Simulation summary

Calculations on a sheet of Ga$_2$SeS (P3m1, trigonal) (thickness of 2 layers) with PBE+D3(BJ) yield a computed band gap of 1.67 eV.
With PBEsol, we obtain for a (010)-oriented TaNbAsP surface (Imm2, orthorhombic) (8.5 Å thick film) a surface energy of 2.82 J/m².
With HSE03, we obtain for Sr$_2$CaMgC$_4$O$_{12}$ (Pm, monoclinic) (remark: doubtful: it includes the strain energy of another functional's geometry) an energy of mixing from SrCaC2O6 and SrMgC2O6 in the Pmc21 structure of -7.525 meV/atom.
Calculations on a (100)-oriented TaWN$_2$ surface (Imm2, orthorhombic) (8.8 Å thick film) with PBE yield a surface energy of 2.21 J/m².
With PBEsol, we obtain for In3GaSb3P (R3m) a volume of 30.6 Å³ per atom.
Calculations on PtPdSi$_2$ (Pmc2$_1$, orthorhombic) with PET-OMAD-S (machine-learned potential) yield a volume of 14.7 Å³ per atom.
With LDA, we obtain for a (100)-oriented PdAu surface (P4/nmm, tetragonal) (8.6 Å thick film) a work function of 5.41 eV.
With PBE, we obtain for SnSi$_2$Ge$_3$ (I$\bar{4}$m2, tetragonal) a computed smallest direct gap of 0.211 eV.
Calculations on LaTiTaO6 (P312) with MACE-MPA-0 (machine-learned potential) yield an energy of formation of -3.38 eV per atom.
Calculations on a (11$\bar{2}$0)-oriented ScCu$_2$N$_2$Cl surface (P$\bar{6}$m2, hexagonal) (9.5 Å thick film) with PBEsol yield a surface energy of 0.61 J/m².
With LDA, we obtain for Fe substituting for Co in Heusler MnCo2Si (Fm-3m) (25% Fe) a lattice constant a of 5.501 Å, a mean distance from the doped site to its 8 nearest neighbours of 2.379 Å and a change in volume per atom of -0.663 %.
Calculations on a (100)-oriented Cd$_3$SSe$_2$ surface (Imm2, orthorhombic) (8.6 Å thick film) with PBE yield an electron affinity of 4.37 eV.